First-principles data

## *AlH(CH3)2Br → *AlH(CH3)Br + *CH3 on the Al-terminated (110) facet of Al3Ti
RPBE//rev-vdW-DF2 results
remark: the saddle is mainly another motion than the bond's breaking
activation barrier from the adsorbed reactant: 0.25 eV

## amorphous MoO3 surface (4.1 OH nm⁻²) representing the native oxide on Mo relative to the amorphous HfO2 surface (6.7 OH nm⁻²), initial uptake of tetrakis(dimethylamido)hafnium after the inhibitor trimethoxy(propyl)silane (100 Pa; a full layer wherever it stays), 10 Pa precursor partial pressure
transition-state theory on r2SCAN+rVV10 (no better than guessing on published processes) results
remark: this method missed its lab check on sticking probabilities; first steps on ideal surfaces, not a film's selectivity; one patch of a glass that a learned potential made; the limits are for a further step that takes 1 s or no time; this approach missed its lab check on selectivity; uptake on oxidised Mo is rough
lower limit of log10 of the uptake rate on oxidised Mo over that on HfO2 (150 °C): 14.2
upper limit of log10 of the uptake rate on oxidised Mo over that on HfO2 (150 °C): 26.1

## a shorted capacitor of tetragonal (P4mm) BaTiO3 (001) between Pt(001) electrodes, 17 cation planes thick, ending in BaO, fcc Pt strained to fit the film, abrupt single-domain model
HSE06 band edges on the r2SCAN+rVV10 line-up results
remark: this method missed its lab check
electron barrier (interface that the polarization points away from): 0.99 eV
electron barrier (interface that the polarization points toward): 1.45 eV
hole barrier (interface that the polarization points away from): 2.35 eV
hole barrier (interface that the polarization points toward): 1.89 eV

## solid Al2(C8H5F3NO)2(OtBu)4 (C8H5F3NO has SMILES [O-]C(=Cc1ccccn1)C(F)(F)F), crystal of discrete molecules packed in P21/c, 4 f.u. in the primitive cell
r2SCAN-D4//rev-vdW-DF2 results
remark: the same calculation in rev-vdW-DF2 missed its lab check on differences between like compounds
static sublimation energy (no vibrations): 149.2 kJ/mol
sublimation enthalpy at 298 K (estimated as the static energy minus 2RT): 144.3 kJ/mol
D4 dispersion part of the static sublimation energy: 104.2 kJ/mol

## SiO2 (space group P3121), α-quartz type, equibiaxial tensile strain in the (0001) plane, relaxed along the plane normal
r2SCAN results
remark: past the first instability in r2SCAN
mean in-plane true stress (at 34% biaxial strain): 50.4 GPa
mean in-plane true stress (at 36% biaxial strain): 53.4 GPa
mean in-plane true stress (at 38% biaxial strain): 55.8 GPa
mean in-plane true stress (at 39% biaxial strain): 55.9 GPa

## Pt(CH3)2(cod) adsorbed on Si-terminated PtSi(011) (axes b < a < c), cod: 1,5-cyclooctadiene
r2SCAN+rVV10//rev-vdW-DF2 results
remark: the same calculation in rev-vdW-DF2 missed its lab check on binding energies
harmonic free energy of adsorption at 10 Pa (200 °C): -1.04 eV
harmonic free energy of adsorption at 10 Pa (300 °C): -0.75 eV
harmonic free energy of adsorption at 10 Pa (400 °C): -0.45 eV

## reaction RhCp(CO)2(g) → Rh(s) + 5/2 C2H2(g) + 2 CO(g)
ωB97M(2) with measured sublimation enthalpies results
remark: the same calculation in ωB97M-V missed its lab check
reaction enthalpy at 298 K: 5.70 eV

## reaction Ru(CH3)Cp(CO)2* → RuCp(CO)2* + CH3* on Ru(0001)
harmonic transition-state theory on rev-vdW-DF2 results
remark: this method missed its lab check on barriers; it probably has a faster way to split
log10 of the forward rate constant in s⁻¹ (200 °C): 9.2
log10 of the forward rate constant in s⁻¹ (300 °C): 9.9
log10 of the forward rate constant in s⁻¹ (400 °C): 10.4
log10 of the backward rate constant in s⁻¹ (300 °C, per site at unit coverages): -1.7
log10 of the reaction probability per collision from the gas (300 °C): 0.0

## single Na adatom on a defect-free, free-standing h-BN monolayer
r2SCAN+rVV10 results
remark: this method missed its lab check
binding energy (at its deepest site, against the free atom, positive if bound): 0.14 eV
energy relative to the free atom (at the transition state for passing through): 9.18 eV
energy relative to bulk Na (at its deepest site): 0.99 eV
energy relative to bulk Na (at the transition state for passing through): 10.31 eV

## β-Si3N4(0001) slab terminated by 6.0 NH2 and 6.0 NH per square nanometer of surface, Cl atom (bonded to 3 F, and to N of the surface) of intact adsorbed ClF3, coverage = 0.67/nm2
r2SCAN ΔSCF on r2SCAN+rVV10 geometries results
remark: its lab check passed, but had no case like this; at best metastable, as a reacted form is lower; less sure, as electrons probably drifted into a level that the hole pulls down
core-level Cl 2p3/2 binding energy (from the vacuum level of the adsorbate-free surface, calibrated to one measured line): 207.15 eV

## amorphous In-Ga-Zn oxide (In:Ga:Zn = 2:2:1), In atom (bonded to 6 O; 3.58 Å from the defect) at interstitial H (charge -1; as H on metal; nearest metals In at 1.8 Å, In at 2.1 Å, Ga at 3.3 Å, Zn at 3.4 Å and In at 3.6 Å)
r2SCAN results
remark: not checked against measurements; a learned potential made the glass; usually not the lowest form at this charge; without the cell's charged background, about 0.2 eV higher per unit of positive charge; with the core hole its sign may differ
initial-state In 1s binding-energy shift (relative to its element's mean in the defect-free film): 0.24 eV
initial-state In 1s binding-energy shift (relative to the same atom without the defect): -0.02 eV

## gaseous aluminium trichloride dimer (Al2Cl6), Al atom (bonded to 4 Cl; one of 2 alike), isolated molecule
PBEsol ΔSCF on r2SCAN+rVV10 geometries results
remark: its lab check passed, but lacked some of these elements; its calibration, in a metal, may not carry over
core-level Al 2p3/2 binding energy (from the vacuum level, calibrated to one measured line): 82.31 eV

## gas-phase reaction GeMe3(NHiPr) → GeMe3(NH2) + propene
ωB97M(2)//PBE0-D3(BJ) results
remark: not checked against measurements
reaction enthalpy at 298 K: 67.3 kJ/mol

## pristine Pt(111), reaction [C6H6N]H* + HfCl4 → [C6H6N]HfCl3* + HCl at a full inhibitor layer of aniline (bound by aniline → aniline*; 1.8 per nm²), 1.67 nm² slab cell, gas phase at 10 Pa
transition-state theory on r2SCAN+rVV10 results
remark: not checked against measurements; no saddle was found; the products lie above the transition state; with estimated vibrations
log10 of the net rate per site in s⁻¹, ignoring competing reactions (150 °C): -9.4
log10 of the net rate per site in s⁻¹, ignoring competing reactions (250 °C): -5.5
log10 of the net rate per site in s⁻¹, ignoring competing reactions (350 °C): -4.3

## pristine (-111) facet of m-ZrO2, surface Zr atom (bonded to 6 O, and to Cl of the adsorbate; 1.3 Å below the adsorbate-free surface's top heavy atom; one of 3 alike) beside reacted SiH2Cl2 (split into ClH2Si (on O and Zr) and Cl (on Zr)), coverage = 0.75/nm2
r2SCAN ΔSCF on r2SCAN+rVV10 geometries results
remark: its lab check passed, but had no case like this; its calibration, in a metal, may not carry over; other products may be lower; less sure for a transition metal in a compound
core-level Zr 3d5/2 binding energy (from the vacuum level of the adsorbate-free surface, calibrated to one measured line): 186.80 eV

## amorphous In-Ga-Zn oxide (In:Ga:Zn = 5:1:6), O atom (bonded to 4 Zn; 3.05 Å from the defect) at an O vacancy holding one H (charge -1; as H on metal; the missing O was bonded to 2 In and 2 Zn; nearest metals Zn at 1.9 Å, In at 2.1 Å, In at 2.1 Å, Zn at 2.5 Å and In at 3.2 Å)
HSE06 on r2SCAN geometries results
remark: such values missed their lab check; a learned potential made the glass; it may ionize in a larger cell; metals trap two of the electrons, and in HSE06 such forms are almost never as stable as charge +1
quadrupole coupling C_Q of ¹⁷O: -1.52 MHz

## Mo((CH3)3CN)2(CH3NCH2)(N(CH3)2) adsorbed on Si-terminated Mo5Si3(110)
rev-vdW-DF2 results
longest Mo-N bond length within the adsorbate: 2.30 Å
longest C-N bond length within the adsorbate: 1.53 Å
longest C-C bond length within the adsorbate: 1.54 Å

## a-InGaZnO4 model prepared by cooling at 3 K/ps, In atom (bonded to 6 O; to 5 O without the defect; 2.53 Å from the defect) at interstitial H (charge -1; as a hydroxyl; nearest metals In at 2.3 Å, Ga at 2.5 Å, In at 2.5 Å, Ga at 2.8 Å and Zn at 3.0 Å)
HSE06 on r2SCAN geometries results
remark: such values missed their lab check, which had only other elements; a learned potential made the glass; metals trap two of the electrons, and in HSE06 such forms are almost never as stable as charge +1
quadrupole coupling C_Q of ¹¹⁵In: 378 MHz

## Si(100)-(2×1), with one H on each dimer atom, reaction Si-H* + Mo(PhEt)2 → Si-Mo(PhEt)(PhEt·H)* (Mo(PhEt)2 = bis(ethylbenzene)molybdenum), 1.18 nm² cell, gas at 10 Pa
transition-state theory on r2SCAN+rVV10 results
remark: this method missed its lab check on sticking probabilities; a lower path may exist; an electron probably moves on adsorption; crowded by its periodic images; the saddle may be that of another motion
Arrhenius activation energy of the reaction from the adsorbed state (250 °C): 1.44 eV
log10 of the prefactor of the reaction from the adsorbed state in s⁻¹ (250 °C): 12.3
log10 of the rate constant of the reaction from the adsorbed state in s⁻¹ (250 °C): -1.6

## reaction Al(N(CH3)2)Cl* → AlCl* + N(CH3)2* on Al-terminated θ-CuAl2(001)
rev-vdW-DF2 results
remark: this method puts whole depositions too far uphill
reaction energy (each species adsorbed separately): 0.72 eV

## the reaction B2* → 2 B* on Ir(211)
rev-vdW-DF2 results
remark: not checked against measurements
reaction energy (each species adsorbed separately): -1.21 eV

## wurtzite GaN, interstitial cobalt (Co_i), charge +2, spin 3/2, about C3v symmetry, nucleus: Co with 3 N at 2.04 Å and 6 Ga at 2.32 to 2.58 Å, part of the defect and with the most spin
DD-PBE0 on HSE06 geometries results
net spin on the atom (in its Voronoi cell): 2.466 electrons

## wurtzite AlN (space group P63mc), hafnium atom occupying an aluminum lattice site (Hf_Al), +1 charge state, 1 × 10²⁰ defects per cm³, excluding scattering by free carriers, isotropic average
r2SCAN + T-matrix and Boltzmann transport results
remark: this method missed its lab check on dopants that give free carriers; the defect's scattering is probably a little low
reduction of the lattice thermal conductivity at 300 K: 67 %
added thermal resistivity at 300 K: 5.9 m K/kW

## aqueous cleavage of the B-N bond of B(OH)2-NHBH2 (a cluster model of boron nitride) by water (helped by H3PO4), associative pathway, 3 additional explicit waters, etchant concentration 1 mol/L
ωB97M-V/C-PCM//B3LYP-D4 results
remark: this method missed its lab check
Gibbs energy of the reactant complex relative to the separated reactants (25 °C): 23.3 kJ/mol
Gibbs energy of the first transition state relative to the separated reactants (B-O forms, 25 °C): 74.6 kJ/mol
Gibbs energy of the first intermediate relative to the separated reactants (adduct, 25 °C): 82.3 kJ/mol
Gibbs energy of the second transition state relative to the separated reactants (2 H transfers, 25 °C): 88.2 kJ/mol
Gibbs energy of the second intermediate relative to the separated reactants (adduct, 25 °C): 62.0 kJ/mol
Gibbs energy of the product complex relative to the separated reactants (25 °C): -9.1 kJ/mol

## gas-phase EI fragmentation MgF(OH) + e⁻ → [Mg(OH)]⁺ + F + 2e⁻
PBE0-D3(BJ)//ωB97X-D3(BJ) results
remark: not checked against measurements
thermochemical threshold energy at 0 K: 13.33 eV

## intermetallic YNiIn (space group P-62m), structure optimized with r2SCAN
HSE06 + Boltzmann transport with a constant mean free path results
remark: the same calculation in r2SCAN missed its lab check; so anisotropic that a polycrystal's value can lie far from the mean
ordinary weak-field Hall coefficient at 295 K (negative if electron-like) (field along a): 0.454 ×10⁻¹⁰ m³/C
ordinary weak-field Hall coefficient at 295 K (negative if electron-like) (field along c): 5.22 ×10⁻¹⁰ m³/C
ordinary weak-field Hall coefficient at 295 K (negative if electron-like) (averaged over directions): 2.04 ×10⁻¹⁰ m³/C

## near-interface regular oxygen atom, a-SiO2 on a-InGaZnO4, model no. 2, 6.4 Å into the amorphous InGaZnO4 from interface 2, total charge +1, reaction: O-H → H on another O, sought towards the channel's middle
HSE06 results
remark: one path at one site in one model; may include a change elsewhere in the stack; the products have a lower arrangement; not checked against measurements
reverse barrier: 0.59 eV
reaction energy (final less initial state): -0.46 eV

## free-standing HfO2 slab (parent phase: non-polar orthorhombic Pbcn, orientation: (100), cation layers: 6), O exchanged for NH on both surfaces at 1 per 30 Å² each, indexed to lattice parameters 4.9, 5.7 and 5.2 Å
LDA on r2SCAN+rVV10 geometries results
remark: not checked against measurements
surface energy (mean of both faces, relative to the crystal and free NH3 and H2O at 0 K): 2.84 J/m²
energy relative to the bulk monoclinic (P21/c) phase and free NH3 and H2O at 0 K: 1062.1 meV per cation
energy of the crystal that it was cut from relative to the bulk monoclinic (P21/c) phase: 184.9 meV per cation
energy change from the bare film (per O replaced by NH, taking up NH3 and giving off H2O, negative if favorable): 1.323 eV

## V_O near the Al2O3/GaN(0001) interface, 1.1 Å into the amorphous Al2O3 from interface 1, the Ga face, (0001), of GaN against Al2O3, total charge 0, reaction: the O vacancy + H2 → 2 H on its cations
HISS results
remark: one path at one site in one model; not checked against measurements
forward barrier: 0.43 eV
reverse barrier: 2.21 eV
reaction energy (final less initial state): -1.78 eV

## amorphous In-Ga-Zn oxide (In:Ga:Zn = 4:2:3), O atom (of a hydroxyl; neighbours In at 2.11 Å (which has 6 O), In at 2.24 Å (6 O); H at 0.983 Å; 0.98 Å from the defect) at interstitial H (charge -1; as a hydroxyl; nearest metals In at 2.4 Å, In at 2.5 Å, Ga at 2.9 Å, Ga at 2.9 Å and In at 3.1 Å)
r2SCAN ΔSCF results
remark: a learned potential made the glass; it may ionize in a larger cell; metals trap two of the electrons, and in HSE06 such forms are almost never as stable as charge +1; includes a lasting rearrangement of the glass; without the cell's charged background, about 0.2 eV higher per unit of positive charge
core-level O 1s binding-energy shift (relative to its element's mean in the defect-free film): 0.59 eV

## non-crystalline In–Ga–Zn oxide with [In]:[Ga]:[Zn] = 2:1:1, O atom (neighbours In at 2.08 Å (which has 6 O), In at 2.15 Å (4 O), In at 2.15 Å (5 O), In at 2.57 Å (5 O); 3.49 Å from the defect) at an O vacancy (charge 0; the missing O was bonded to 4 In; nearest metals In at 1.9 Å, In at 2.2 Å, In at 2.6 Å, In at 2.7 Å and Zn at 3.2 Å)
r2SCAN with half a core hole results
remark: such values missed their lab check; a learned potential made the glass
shift of the onset of the O K-edge absorption (relative to the same atom without the defect): 0.10 eV
shift of the centroid of the O K-edge absorption (relative to the same atom without the defect): -0.03 eV

## lone niobium adatom on suspended monolayer graphene with a subnanometre pore of one missing C6 ring, its 6 rim atoms replaced by nitrogen
r2SCAN+rVV10 results
remark: this method missed its lab check
binding energy (at its deepest site, against the free atom, positive if bound): 6.73 eV
energy relative to bulk Nb (at its deepest site): 0.03 eV
energy relative to an adatom on the pristine sheet (at its deepest site): -5.49 eV